HCHO adsorbed on ethylbenzene-precovered Mo(110) (1.7 PhEt/nm²), 1.75 nm² cell, PhEt: ethylbenzene by rev-vdW-DF2 (remark: the search may have missed a lower arrangement of the layer) → minimum bond length from adsorbed-species carbon to surface molybdenum 2.30 Å, minimum bond length from adsorbed-species hydrogen to surface molybdenum 2.08 Å, minimum bond length from adsorbed-species oxygen to surface molybdenum 2.10 Å, longest C–H bond in the adsorbed species 1.15 Å, internal C-O bond length of the adsorbate 1.43 Å